Compound & System & Theory & Remark & Result \\
\hline
aqueous cleavage of the Si-O bond of Si(OH)3-OAl(OH)3⁻ (a cluster model of a silicate of Al) by water (helped by H3PO4) & 3 added explicit waters, c(etchant) = 1 mol/L, along the associative path & ωB97M-V/C-PCM//B3LYP-D4 & this method missed its lab check; the change with temperature is unreliable; the metal has fewer neighbors than in many solids, so may react far more easily than its film; the metal may hold too few waters; forms with a further bridge, which can be much lower, were left out & log10(k$_{Eyring}$/s⁻¹) per bond at 80 °C with 1 mol/L etchant 1.0; log10(k$_{Eyring}$/s⁻¹) per bond at 160 °C with 1 mol/L etchant 1.0 \\
hydrolysis of Si(OH)$_{2}$F–OSiH$_{3}$ (a cluster mimicking SiO$_{2}$) at the Si–O bond promoted by H$_{3}$PO$_{4}$(aq) & 3 added explicit waters, c(etchant) = 1 mol/L, along the associative path & PBE0-D3(BJ)/SMD//B3LYP-D4 & this method missed its lab check; the change with temperature is unreliable & log10(k$_{Eyring}$/s⁻¹) per bond at 80 °C with 1 mol/L etchant 3.2; log10(k$_{Eyring}$/s⁻¹) per bond at 160 °C with 1 mol/L etchant 3.1 \\
Si-O bond breaking (Sn silicate cluster: Si(OH)$_{3}$-OSn(OH)$_{3}$, attacking species: H2O, solvent: water) & associative route in pure H₂O, 3 explicit waters in addition to the reactants & LC-ωPBE-D3(BJ)/SMD//B3LYP-D4 & this method missed its lab check; the change with temperature is unreliable; the metal has fewer neighbors than in many solids, so may react far more easily than its film; the metal may hold too few waters; forms with a further bridge, which can be much lower, were left out & log10 of the Eyring rate constant per bond (s⁻¹) in pure water at 80 °C 3.4; log10 of the Eyring rate constant per bond (s⁻¹) in pure water at 160 °C 5.0 \\
attack of HF$_{2}$⁻ in water that breaks the Si-Si bond of Si(OSiH$_{3}$)$_{2}$(SiH$_{3}$)-SiH$_{3}$ (a model cluster for native-oxide-covered silicon) & 3 added explicit waters, c(etchant) = 1 mol/L, along the associative path & LC-ωPBE-D3(BJ)/SMD//B3LYP-D4 & this method missed its lab check; the change with temperature is unreliable; B3LYP-D4 and ωB97M-V disagree, so the saddle may be misplaced & log10(k$_{Eyring}$/s⁻¹) per bond at 80 °C with 1 mol/L etchant -0.5 \\
hydrolysis of the Si-Si bond in SiH(SiH$_{3}$)$_{2}$-SiH$_{3}$ (a cluster model of silicon) in aqueous solution & model with 3 extra explicit waters, reacting directly in pure water without forming an adduct & ωB97M-V/C-PCM//B3LYP-D4 & this method missed its lab check; the change with temperature is unreliable & log10 of the Eyring rate constant per bond (s⁻¹) in pure water at 80 °C -11.2; log10 of the Eyring rate constant per bond (s⁻¹) in pure water at 160 °C -8.1 \\
Al–O bond cleavage in Al(OH)$_{2}$(H$_{2}$O)-OAl(OH)$_{2}$(H$_{2}$O) (a cluster model of Al$_{2}$O$_{3}$) by H$_{2}$O$_{2}$ in aqueous solution with the reagent's O–O bond left intact & 3 added explicit waters, c(etchant) = 1 mol/L, via initial addition of the new group to the metal & DLPNO-CCSD(T)/CBS//B3LYP-D4 plus ωB97M-V/SMD solvation & this method missed its lab check; the change with temperature is unreliable; the metal has fewer neighbors than in many solids, so may react far more easily than its film; the metal may hold too few waters; ωB97M-V's barriers on metals are below measured ones; forms with a further bridge, which can be much lower, were left out & log10(k$_{Eyring}$/s⁻¹) per bond at 80 °C with 1 mol/L etchant 1.6 \\
aqueous cleavage of the Sn-O bond of Sn(OH)3-OSi(OH)3 (a cluster model of a silicate of Sn) by water & 3 extra explicit H2O, pure water, hydrolysis reaction & r2SCAN-D4/SMD//B3LYP-D4 & this method missed its lab check; the change with temperature is unreliable; rough, as its top isn't a saddle; the metal has fewer neighbors than in many solids, so may react far more easily than its film; the metal may hold too few waters; ωB97M-V's barriers on metals are below measured ones; forms with a further bridge, which can be much lower, were left out & log10 of the Eyring rate constant per bond (s⁻¹) in pure water at 80 °C 6.3; log10 of the Eyring rate constant per bond (s⁻¹) in pure water at 160 °C 7.3 \\
the aqueous cleavage of the Zr-O bond of Zr(OH)3-OZr(OH)3 (a cluster model of ZrO2) by HF & 3 further explicit waters, etchant at 1 mol/L, a path on which the metal first binds the new group & LC-ωPBE-D3(BJ)/SMD//B3LYP-D4 & this method missed its lab check; the change with temperature is unreliable; the metal has fewer neighbors than in many solids, so may react far more easily than its film; the metal may hold too few waters; ωB97M-V's barriers on metals are below measured ones; forms with a further bridge, which can be much lower, were left out & log10(k$_{Eyring}$/s⁻¹) per bond at 80 °C with 1 mol/L etchant 4.6 \\
aqueous cleavage of the Hf-O bond of Hf(OH)3-OTi(OH)3 (a cluster model of doped or mixed HfO2) by HF & 3 added explicit waters, c(etchant) = 1 mol/L, via initial addition of the new group to the metal & r2SCAN-D4/SMD//B3LYP-D4 & this method missed its lab check; the change with temperature is unreliable; the metal has fewer neighbors than in many solids, so may react far more easily than its film; the metal may hold too few waters; ωB97M-V's barriers on metals are below measured ones; forms with a further bridge, which can be much lower, were left out & log10(k$_{Eyring}$/s⁻¹) per bond at 80 °C with 1 mol/L etchant 3.3 \\
reaction of H$_{3}$O⁺(aq) with the SiGe model cluster SiH$_{2}$(GeH$_{3}$)-GeH$_{3}$ that hydrolyzes the Si–Ge bond & reactants plus 3 explicit H2O, etchant conc. 1 M, direct non-adduct route & ωB97M-V/C-PCM//B3LYP-D4 & this method missed its lab check; the change with temperature is unreliable; probably too high, as the hydronium must stay beside the bond; ωB97M-V's barriers for Ge and SiGe are far above those from measured etch rates & log10(k$_{Eyring}$/s⁻¹) per bond at 80 °C with 1 mol/L etchant -16.5; log10(k$_{Eyring}$/s⁻¹) per bond at 160 °C with 1 mol/L etchant -13.0 \\
the aqueous cleavage of the Si-Si bond of SiH3-SiH3 (a cluster model of silicon) by HF with HCl & 3 further explicit waters, etchant at 1 mol/L, its parts already together, direct path with no adduct & r2SCAN-D4/SMD//B3LYP-D4 & this method missed its lab check; the change with temperature is unreliable & decadic logarithm of the Eyring–Polanyi rate per bond in s⁻¹ at 80 °C with the pre-formed etchant complex at 1 mol dm⁻³ -5.1 \\
HBr attack on an In(OH)$_{2}$(H$_{2}$O)-NH$_{2}$ cluster representing InN with In–N bond rupture in aqueous medium & 3 extra explicit H2O, [preassociated etchant] = 1 M, via initial coordination of the entering group to the metal & r2SCAN-D4/SMD//B3LYP-D4 & this method missed its lab check; the change with temperature is unreliable; the metal has fewer neighbors than in many solids, so may react far more easily than its film; the metal may hold too few waters; ωB97M-V's barriers on metals are below measured ones & decadic logarithm of the Eyring–Polanyi rate per bond in s⁻¹ at 80 °C with the pre-formed etchant complex at 1 mol dm⁻³ 7.1 \\
oxidation of the Ge–Si bond in Ge(SiH$_{3}$)(OH)$_{2}$-SiH$_{3}$ (a cluster model of SiGe) by aqueous H$_{2}$O$_{2}$ in the presence of HCl & nonconcerted oxidation, 3 additional explicit H₂O, 1 M preformed etchant complex & r2SCAN-D4/SMD//B3LYP-D4 & this method missed its lab check; the change with temperature is unreliable; ωB97M-V's barriers for Ge and SiGe are far above those from measured etch rates & decadic logarithm of the Eyring–Polanyi rate per bond in s⁻¹ at 80 °C with the pre-formed etchant complex at 1 mol dm⁻³ 0.7 \\
reaction Si(GeH$_{3}$)$_{2}$F-H + F⁻ (Si-H cleavage, aqueous, SiGe cluster model) & 3 added explicit waters, c(etchant) = 1 mol/L, along the associative path & ωB97M-V/C-PCM//B3LYP-D4 & this method missed its lab check; the change with temperature is unreliable & log10(k$_{Eyring}$/s⁻¹) per bond at 80 °C with 1 mol/L etchant -2.6 \\
B–O bond scission by H$_{3}$PO$_{4}$(aq) in the B(OH)$_{2}$-OSi(OH)$_{3}$ cluster model of borosilicate glass & 3 added explicit waters, c(etchant) = 1 mol/L, along the associative path & LC-ωPBE-D3(BJ)/SMD//B3LYP-D4 & this method missed its lab check; the change with temperature is unreliable & log10(k$_{Eyring}$/s⁻¹) per bond at 80 °C with 1 mol/L etchant 3.8; log10(k$_{Eyring}$/s⁻¹) per bond at 160 °C with 1 mol/L etchant 3.5 \\
aqueous cleavage of the Si-O bond of SiF3-OSO2OH (a cluster model of SiO2 in sulfuric acid) by water & associative route in pure H₂O, 3 explicit waters in addition to the reactants & ωB97M-V/C-PCM//B3LYP-D4 & this method missed its lab check; the change with temperature is unreliable & log10 of the Eyring rate constant per bond (s⁻¹) in pure water at 80 °C 8.8; log10 of the Eyring rate constant per bond (s⁻¹) in pure water at 160 °C 9.2 \\
the aqueous oxidation of the Si-H bond of Si(SiH3)3-H (a cluster model of silicon) by H2O2 with F⁻ & 3 further explicit waters, etchant at 1 mol/L, its parts already together, multistep oxidation & PBE0-D3(BJ)/SMD//B3LYP-D4 & this method missed its lab check; the change with temperature is unreliable & decadic logarithm of the Eyring–Polanyi rate per bond in s⁻¹ at 80 °C with the pre-formed etchant complex at 1 mol dm⁻³ -5.3 \\
aqueous cleavage of the Si-Si bond of SiH3-SiH3 (a cluster model of silicon) by OH⁻ with N(CH3)4⁺ & 3 more waters included explicitly, 1 mol dm⁻³ etchant with its components already associated, proceeds associatively & ωB97M-V/C-PCM//B3LYP-D4 & this method missed its lab check; the change with temperature is unreliable & decadic logarithm of the Eyring–Polanyi rate per bond in s⁻¹ at 80 °C with the pre-formed etchant complex at 1 mol dm⁻³ 6.0 \\
oxidation of the Ge–H bond in the SiGe cluster model Ge(SiH$_{3}$)(OH)$_{2}$–H by HO$_{2}$⁻ in water & oxidation by a one-step mechanism, 1 mol dm⁻³ etchant, 3 explicit water molecules added & ωB97M-V/C-PCM//B3LYP-D4 & this method missed its lab check; the change with temperature is unreliable; probably too high, as this functional overestimates saddles with a long O-O bond; ωB97M-V's barriers for Ge and SiGe are far above those from measured etch rates & log10(k$_{Eyring}$/s⁻¹) per bond at 80 °C with 1 mol/L etchant -2.3 \\
the aqueous cleavage of the Si-O bond of Si(OSiH3)(CH3)2-OSiH3 (a cluster model of a low-k organosilicate) by H3PO4 & 3 further explicit waters, etchant at 1 mol/L, direct path with no adduct & r2SCAN-D4/SMD//B3LYP-D4 & this method missed its lab check; the change with temperature is unreliable & log10(k$_{Eyring}$/s⁻¹) per bond at 80 °C with 1 mol/L etchant -2.4; log10(k$_{Eyring}$/s⁻¹) per bond at 160 °C with 1 mol/L etchant -1.6 \\
the aqueous cleavage of the B-N bond of B(NH2)(OH)-NHB(NH2)2 (a cluster model of boron nitride) by HF with H3O⁺ & 3 further explicit waters, etchant at 1 mol/L, its parts already together, associative path & PBE0-D3(BJ)/SMD//B3LYP-D4 & this method missed its lab check; the change with temperature is unreliable; probably overstates the barrier, as another protonated group would leave first; rough, as its top isn't a saddle & decadic logarithm of the Eyring–Polanyi rate per bond in s⁻¹ at 80 °C with the pre-formed etchant complex at 1 mol dm⁻³ 2.8 \\
HCl attack on a SiF$_{3}$-OSiH$_{3}$ cluster representing SiO$_{2}$ with Si–O bond rupture in aqueous medium & 3 more waters included explicitly, 1 mol dm⁻³ etchant with its components already associated, proceeds associatively & LC-ωPBE-D3(BJ)/SMD//B3LYP-D4 & this method missed its lab check; the change with temperature is unreliable & decadic logarithm of the Eyring–Polanyi rate per bond in s⁻¹ at 80 °C with the pre-formed etchant complex at 1 mol dm⁻³ 0.1 \\
the aqueous oxidation of the Ge-Si bond of GeH2(OH)-SiH3 (a cluster model of SiGe) by H2O2 & 3 further explicit waters, etchant at 1 mol/L, multistep oxidation & r2SCAN-D4/SMD//B3LYP-D4 & this method missed its lab check; the change with temperature is unreliable; ωB97M-V's barriers for Ge and SiGe are far above those from measured etch rates & log10(k$_{Eyring}$/s⁻¹) per bond at 80 °C with 1 mol/L etchant 1.6 \\
the aqueous cleavage of the Si-C bond of Si(OH)3-CH=CH2 (a cluster model of a low-k film, as made or after a plasma) by OH⁻ & 3 further explicit waters, etchant at 1 mol/L, associative path & r2SCAN-D4/SMD//B3LYP-D4 & this method missed its lab check; the change with temperature is unreliable; B3LYP-D4 and ωB97M-V disagree, so the saddle may be misplaced & log10(k$_{Eyring}$/s⁻¹) per bond at 80 °C with 1 mol/L etchant -4.1 \\
aqueous cleavage of the Si-O bond of Si(OSiH3)2F-OSiH3 (a cluster model of SiO2) by water (helped by NH4⁺) & 3 added explicit waters, c(etchant) = 1 mol/L, along the associative path & LC-ωPBE-D3(BJ)/SMD//B3LYP-D4 & this method missed its lab check; the change with temperature is unreliable & log10(k$_{Eyring}$/s⁻¹) per bond at 80 °C with 1 mol/L etchant 1.6 \\
aqueous cleavage of the Ge-Ge bond of Ge(GeH3)(OH)2-GeH3 (a cluster model of germanium) by F⁻ with NH4⁺ & 3 more waters included explicitly, 1 mol dm⁻³ etchant with its components already associated, proceeds associatively & ωB97M-V/C-PCM//B3LYP-D4 & this method missed its lab check; the change with temperature is unreliable; ωB97M-V's barriers for Ge and SiGe are far above those from measured etch rates & decadic logarithm of the Eyring–Polanyi rate per bond in s⁻¹ at 80 °C with the pre-formed etchant complex at 1 mol dm⁻³ -5.4 \\
aqueous cleavage of the Si-O bond of Si(CH(CH3)2)(OH)2-OSiH3 (a cluster model of a low-k film or a silane's monolayer) by F⁻ & 3 added explicit waters, c(etchant) = 1 mol/L, along the associative path & r2SCAN-D4/SMD//B3LYP-D4 & this method missed its lab check; the change with temperature is unreliable & log10(k$_{Eyring}$/s⁻¹) per bond at 80 °C with 1 mol/L etchant 1.6 \\
hydrolysis of the Si-Si bond in Si(OH)$_{3}$-SiH$_{3}$ (a cluster model of silicon) in aqueous solution & no further explicit waters, etchant at 1 mol/L, direct path with no adduct & LC-ωPBE-D3(BJ)/SMD//B3LYP-D4 & this method missed its lab check; the change with temperature is unreliable & log10 of the Eyring rate constant per bond (s⁻¹) in pure water at 80 °C -12.1; log10 of the Eyring rate constant per bond (s⁻¹) in pure water at 160 °C -8.2 \\
aqueous cleavage of the Si-Si bond of Si(SiH3)(CH3)(OH)-SiH3 (a cluster model of silicon with carbon) by F⁻ & 3 added explicit waters, c(etchant) = 1 mol/L, along the associative path & LC-ωPBE-D3(BJ)/SMD//B3LYP-D4 & this method missed its lab check; the change with temperature is unreliable & log10(k$_{Eyring}$/s⁻¹) per bond at 80 °C with 1 mol/L etchant -1.0 \\
the aqueous cleavage of the Sc-O bond of Sc(OH)2(H2O)-OSc(OH)2(H2O) (a cluster model of Sc2O3) by OH⁻ & 3 further explicit waters, etchant at 1 mol/L, hydrolysis & LC-ωPBE-D3(BJ)/SMD//B3LYP-D4 & this method missed its lab check; the change with temperature is unreliable; the metal has fewer neighbors than in many solids, so may react far more easily than its film; the metal may hold too few waters; ωB97M-V's barriers on metals are below measured ones; forms with a further bridge, which can be much lower, were left out & log10(k$_{Eyring}$/s⁻¹) per bond at 80 °C with 1 mol/L etchant 4.9 \\
reaction of the F⁻ anion with the silicon nitride model compound Si(NH$_{2}$)(OH)$_{2}$-N(SiH$_{3}$)$_{2}$ to break the Si–N bond under aqueous conditions & 3 added explicit waters, c(etchant) = 1 mol/L, along the associative path & ωB97M-V/C-PCM//B3LYP-D4 & this method missed its lab check; the change with temperature is unreliable; ωB97M-V's Si-N barriers are far below those from measured etch rates & log10(k$_{Eyring}$/s⁻¹) per bond at 80 °C with 1 mol/L etchant -0.2 \\
aqueous-phase In–O bond scission in the In$_{2}$O$_{3}$ cluster model In(OH)$_{2}$(H$_{2}$O)-OIn(OH)$_{2}$(H$_{2}$O) by CH3COOH & 3 added explicit waters, c(etchant) = 1 mol/L, via initial addition of the new group to the metal & PBE0-D3(BJ)/SMD//B3LYP-D4 & this method missed its lab check; the change with temperature is unreliable; the metal has fewer neighbors than in many solids, so may react far more easily than its film; the metal may hold too few waters; ωB97M-V's barriers on metals are below measured ones; forms with a further bridge, which can be much lower, were left out & log10(k$_{Eyring}$/s⁻¹) per bond at 80 °C with 1 mol/L etchant 7.0 \\